Calculated properties

With evGW0@r2SCAN, we obtain for Ge3S8Sr2 (C2/m, No. 12) a calculated minimum vertical band gap of 1.875 eV.